## Al2SbAs (space group P-4m2), Se on As's site, an ordered alloy
r2SCAN+rVV10 results
Bader charge of the Se atom in charge state +1: -1.57 e

## zinc-blende GaP, Se_P
r2SCAN meta-GGA results
Bader charge of the Se atom in charge state +1: -0.81 e